Compound & Case & Method & Remark & Lowest eigenvalue of the elastic dipole tensor in charge state 0 (positive for lattice expansion) [eV] & Intermediate eigenvalue of the elastic dipole tensor in charge state 0 (positive for lattice expansion) [eV] & Largest principal value of the elastic dipole tensor in charge state 0 (positive for lattice expansion) [eV] \\
\hline
B1 magnesium oxide & complex of B at the Mg position and N at the O position, minimum-energy configuration at every charge state & DD-r2SCAN & not checked against measurements & -0.6 & 1.5 & 8.9 \\